Calculated properties

α-cristobalite SiO2(101) with 4.9 single silanols per nm², band of the O-H stretch of OH bonded to Si (one mode per cell) at the reacting site after the step Hf-O-H* + ZnEt2 → Hf-O-ZnEt* + C2H6 (earlier: HfCl4 binds at O-H and loses Cl as HCl, then H2O replaces the grafted group's Cl with OH, releasing HCl (three times)), 1.6 nm² cell by PBEsol (remark: such values missed their lab check in r2SCAN+rVV10; another conformer than in r2SCAN+rVV10; the product may have lower forms) -> harmonic wavenumber 3617 cm-1
MoSi2 (space group I4/mmm), randomly placed Mo atoms on Si sites, 12.2 per 100 lattice sites, or 18% of the Si sites, begun with parallel moments by PBEsol (remark: run without spin, though such a defect may be magnetic; a cell changed shape, which a film might not allow; relaxed without spin) -> density of states at the Fermi level 0.36 states/(eV atom)
adsorbate-free (100) surface of Si$_{0.5}$Ge$_{0.5}$ with p(2×2)-ordered tilted dimers, I atom (bonded to Si, and to Si of the surface) of intact adsorbed SiH2I2, surface coverage 0.82 nm⁻² by r2SCAN ΔSCF on r2SCAN+rVV10 geometries (remark: its lab check passed, but had no case like this; one random arrangement of the alloy; at best metastable, as a reacted form is lower) -> core-level I 3d5/2 binding energy (from the vacuum level of the adsorbate-free surface, calibrated to one measured line) 625.90 eV
Al$_3$Ni$_2$ (space group P$\bar{3}$m1, no. 164), $\mathrm{P_{i}}$ diffusion, P replacing Al at rest, the Al atom expelled, fastest in-plane direction of (001), 1 bar PH$_3$ + 1 bar H$_2$, ideal dilute solution, no compound phase by RPBE + harmonic transition-state theory on rescaled r2SCAN geometries and vibrations (remark: not checked against measurements; one saddle of the network is mostly a move of host atoms, with an assumed prefactor) -> log10 of the permeability in atoms/(m s) (100 °C) 0.6, log10 of the permeability in atoms/(m s) (400 °C) 10.7, log10 of the permeability in atoms/(m s) (800 °C) 15.5